First-principles data

crystal	system	theory	remark	modification-induced vacuum level shift, measured against the potential deep inside the slab [eV]
α-cristobalite SiO2(101) precovered with 4.9 F/nm², with a further 4.9 HF/nm² adsorbed	1.63 nm² cell	r2SCAN+rVV10	a rebuilt layer, which a real surface needn't reach	-0.43